We ran HSE06 + SOC on holes in monoclinic AgPSe₃ (space group No. 12) and found that its Seebeck coefficient at 900 K (doping 1e+18 per cm³) is 761 μV/K, its Seebeck coefficient at 900 K (doping 1e+19 per cm³) is 565 μV/K, its Seebeck coefficient at 900 K (doping 1e+20 per cm³) is 367 μV/K and its Seebeck coefficient at 900 K (doping 1e+21 per cm³) is 176 μV/K.